[transition-state theory on RPBE with PBEsol's prefactor] a single Pt adatom at an A step (with a square microfacet) of Pd(111) (remark: the same calculation in r2SCAN+rVV10 missed its lab check on barriers; the adatom is metastable, as it's lower once it enters or rearranges the surface; the slab's magnetism may be an artefact; only a scale, as the barrier is under 3 kT): intralayer hop rate per path on the terrace, 250 °C = 9.8e+10 s⁻¹, intralayer hop rate per path on the terrace, 400 °C = 1.9e+11 s⁻¹
[transition-state theory on r2SCAN+rVV10 with PBEsol's prefactor] lone Pd adatom at a step of Rh(100) whose edge runs along a close-packed row (remark: this method missed its lab check on barriers; the program warned about an electronic state; the slab's magnetism may be an artefact): intralayer hop rate per path on the terrace, 25 °C = 0.042 s⁻¹, intralayer hop rate per path on the terrace, 100 °C = 25 s⁻¹, intralayer hop rate per path on the terrace, 250 °C = 38000 s⁻¹, intralayer hop rate per path on the terrace, 400 °C = 2.2e+06 s⁻¹
[transition-state theory on RPBE with r2SCAN+rVV10's prefactor] a single Bi adatom at a close-packed step of Cu(100) (remark: the same calculation in r2SCAN+rVV10 missed its lab check on barriers): intralayer hop rate per path on the terrace, 25 °C = 5500 s⁻¹, intralayer hop rate per path on the terrace, 100 °C = 280000 s⁻¹, intralayer hop rate per path on the terrace, 250 °C = 2.5e+07 s⁻¹, intralayer hop rate per path on the terrace, 400 °C = 2.9e+08 s⁻¹
[transition-state theory on PBEsol with r2SCAN+rVV10's prefactor] one adsorbed hafnium atom at a step with a triangular microfacet (B type) on the (111) surface of aluminum (remark: the same calculation in r2SCAN+rVV10 missed its lab check on barriers; the adatom is metastable, as it's lower once it enters or rearranges the surface): intralayer hop rate per path on the terrace, 25 °C = 5.3e+08 s⁻¹, intralayer hop rate per path on the terrace, 100 °C = 2.7e+09 s⁻¹, intralayer hop rate per path on the terrace, 250 °C = 1.8e+10 s⁻¹, intralayer hop rate per path on the terrace, 400 °C = 5e+10 s⁻¹
[transition-state theory on PBEsol with r2SCAN+rVV10's prefactor] a single Ni adatom at a B step (with a triangular microfacet) of Os(0001) (remark: the same calculation in r2SCAN+rVV10 missed its lab check on barriers): intralayer hop rate per path on the terrace, 25 °C = 3.3e+06 s⁻¹, intralayer hop rate per path on the terrace, 100 °C = 5.4e+07 s⁻¹, intralayer hop rate per path on the terrace, 250 °C = 1.3e+09 s⁻¹, intralayer hop rate per path on the terrace, 400 °C = 7.6e+09 s⁻¹
[transition-state theory on RPBE with PBEsol's prefactor] a single Ni adatom at a B step (with a triangular microfacet) of Pt(111) (remark: the same calculation in r2SCAN+rVV10 missed its lab check on barriers): intralayer hop rate per path on the terrace, 25 °C = 2.8e+08 s⁻¹, intralayer hop rate per path on the terrace, 100 °C = 1.8e+09 s⁻¹, intralayer hop rate per path on the terrace, 250 °C = 1.5e+10 s⁻¹, intralayer hop rate per path on the terrace, 400 °C = 4.9e+10 s⁻¹
[transition-state theory on RPBE with r2SCAN+rVV10's prefactor] single Hf adatom at an A step (with a square microfacet) of Ir(111) (remark: the same calculation in r2SCAN+rVV10 missed its lab check on barriers): intralayer hop rate per path on the terrace, 25 °C = 160000 s⁻¹, intralayer hop rate per path on the terrace, 100 °C = 4.4e+06 s⁻¹, intralayer hop rate per path on the terrace, 250 °C = 1.9e+08 s⁻¹, intralayer hop rate per path on the terrace, 400 °C = 1.5e+09 s⁻¹
[transition-state theory on PBEsol] one adsorbed gold atom at a step with a triangular microfacet (B type) on the (0001) surface of zirconium (remark: the same calculation in r2SCAN+rVV10 missed its lab check on barriers): intralayer hop rate per path on the terrace, 25 °C = 2.2e+10 s⁻¹, intralayer hop rate per path on the terrace, 100 °C = 5.1e+10 s⁻¹
[transition-state theory on r2SCAN+rVV10 with RPBE's prefactor] one adsorbed cobalt atom at a step with a triangular microfacet (B type) on the (111) surface of nickel (remark: this method missed its lab check on barriers; the adatom is metastable, as it's lower once it enters or rearranges the surface): intralayer hop rate per path on the terrace, 25 °C = 1.2e+11 s⁻¹
[transition-state theory on PBEsol with r2SCAN+rVV10's prefactor] lone Al adatom at a step of Ag(100) whose edge runs along a close-packed row (remark: the same calculation in r2SCAN+rVV10 missed its lab check on barriers): intralayer hop rate per path on the terrace, 25 °C = 36 s⁻¹, intralayer hop rate per path on the terrace, 100 °C = 6600 s⁻¹, intralayer hop rate per path on the terrace, 250 °C = 2.5e+06 s⁻¹, intralayer hop rate per path on the terrace, 400 °C = 6.7e+07 s⁻¹